{"formula": "monoclinic Sr4GeTeI2", "sg": "#10", "case": "[100] axis strained uniaxially by +3%", "xc": "r2SCAN", "remark": "without LO-TO splitting", "maximum zone-center phonon frequency (no LO-TO splitting) [cm^-1]": 162}
{"formula": "cubic CrCo2Al", "sg": "#225", "case": "biaxial ε_∥ = -1%, (001) plane", "xc": "HSE06", "remark": "without LO-TO splitting", "maximum zone-center phonon frequency (no LO-TO splitting) [cm^-1]": 361}
{"formula": "Na3TeF", "sg": "Pm-3m", "case": "-0.8% biaxial strain in the (001) plane", "xc": "WC", "remark": "without LO-TO splitting", "maximum zone-center phonon frequency (no LO-TO splitting) [cm^-1]": 260}
{"formula": "rhombohedral Lu2InS", "sg": "#166", "xc": "PBEsol", "remark": "without LO-TO splitting", "maximum zone-center phonon frequency (no LO-TO splitting) [cm^-1]": 317}